Task: estimate the r2SCAN+U result for V₂SiO₅ (space group No. 70).
Answer: electron effective mass m* 16.00 m₀

Task: estimate the r2SCAN+rVV10 result for Ac₂ONBr (space group No. 119).
Answer: electron effective mass m* 0.43 m₀

Q: What does DFT-r2SCAN give for BiGaSe₃O₉ (space group No. 19)?
A: The electron effective mass m* is 3.30 m₀.

Q: What does r2SCAN+rVV10 give for C₅H₆O₄ (space group No. 2)?
A: The electron effective mass m* is 3.80 m₀.

Task: estimate the r2SCAN+rVV10 result for KFeC₆O₃N₃ (space group No. 148).
Answer: electron effective mass m* 28.00 m₀

Task: estimate the r2SCAN+rVV10 result for Fr2KTaTe4 (space group I-42m).
Answer: electron effective mass m* 0.88 m₀

Q: What does DFT-r2SCAN give for RbK2CoH6 (space group Fm-3m)?
A: The electron effective mass m* is 0.70 m₀.

Q: What does DFT-r2SCAN give for Li2EuHfF8 (space group I-4)?
A: The electron effective mass m* is 42.00 m₀.

Q: What does DFT-r2SCAN give for K₂Zn₃Se₄O₁₂ (space group No. 15)?
A: The electron effective mass m* is 6.60 m₀.

Task: estimate the r2SCAN+rVV10 result for Ba2Mg2P3 (space group C2/m).
Answer: electron effective mass m* 0.63 m₀

Task: estimate the DFT-r2SCAN result for SnPtYLi (space group No. 216).
Answer: electron effective mass m* 0.93 m₀

Task: estimate the r2SCAN+rVV10 result for CsCl3 (space group Pnma).
Answer: electron effective mass m* 27.00 m₀

Q: What does r2SCAN+rVV10 give for Rb₂GeAs₂ (space group No. 72)?
A: The electron effective mass m* is 1.20 m₀.

Q: What does r2SCAN+rVV10 give for K₂Rb₂OI₂ (space group No. 139)?
A: The electron effective mass m* is 0.36 m₀.

Task: estimate the r2SCAN+U result for NbTiO₄ (space group No. 109).
Answer: electron effective mass m* 1.70 m₀

Q: What does DFT-r2SCAN give for Cs2KAlH6 (space group Fm-3m)?
A: The electron effective mass m* is 0.40 m₀.

Task: estimate the DFT-r2SCAN result for AgRhSe2 (space group R-3m).
Answer: electron effective mass m* 0.26 m₀

Q: What does r2SCAN+rVV10 give for OsSrLi₂Cl₈ (space group No. 2)?
A: The electron effective mass m* is 44.00 m₀.

Task: estimate the DFT-r2SCAN result for chalcopyrite CdGeP₂.
Answer: electron effective mass m* 0.11 m₀

Q: What does r2SCAN+rVV10 give for FeB₁₂H₁₂ (space group No. 2)?
A: The electron effective mass m* is 34.00 m₀.

Task: estimate the r2SCAN+rVV10 result for K6MoP4 (space group P63mc).
Answer: electron effective mass m* 2.10 m₀

Task: estimate the r2SCAN+rVV10 result for AgSrSBr (space group No. 166).
Answer: electron effective mass m* 0.44 m₀

Q: What does r2SCAN+rVV10 give for SnGa₂I₆ (space group No. 146)?
A: The electron effective mass m* is 0.98 m₀.

Q: What does r2SCAN+U give for RbVS₂O₈ (space group No. 147)?
A: The electron effective mass m* is 8.20 m₀.

Task: estimate the r2SCAN+rVV10 result for C₆H₇NO₂S (space group No. 7).
Answer: electron effective mass m* 3.70 m₀

Q: What does r2SCAN+rVV10 give for Tl2YUS4 (space group P2/m)?
A: The electron effective mass m* is 1.20 m₀.

Task: estimate the r2SCAN+rVV10 result for C₉H₆N₂O₅ (space group No. 2).
Answer: electron effective mass m* 6.00 m₀

Task: estimate the r2SCAN+rVV10 result for Ca₄As₂Se (space group No. 227).
Answer: electron effective mass m* 0.43 m₀

Q: What does r2SCAN+rVV10 give for TmTb₂Rb₃Te₆ (space group No. 12)?
A: The electron effective mass m* is 0.48 m₀.

Task: estimate the r2SCAN+rVV10 result for RbSH (space group P21/m).
Answer: electron effective mass m* 0.41 m₀

Q: What does DFT-r2SCAN give for NH4AlBP2O8(OH) (space group P21/c)?
A: The electron effective mass m* is 0.59 m₀.

Task: estimate the r2SCAN+rVV10 result for PdSCl₄ (space group No. 15).
Answer: electron effective mass m* 0.98 m₀